First-principles data

Task: estimate the ωB97X-D3(BJ) result for gaseous V(SiH3)3 (name: tris(silyl)vanadium).
Answer: minimum V–Si distance between central atom and ligand 2.243 Å, longest center-to-ligand V–Si distance 2.498 Å, smallest Si–V–Si bond angle 80 degrees and θ_max(Si–V–Si) 90 degrees